DFT results

Na2PdO3 (space group C2/m)
functional: DFT (r2SCAN)
remark: without LO-TO splitting
top zone-centre optical mode: 554 cm⁻¹